Simulation summary

[DFT-r2SCAN] Li4ThGe2 (R-3m, rhombohedral), temperature: 300: Seebeck coefficient at zero doping and T = 300 K supported by both carrier scattering models = -7 uV/K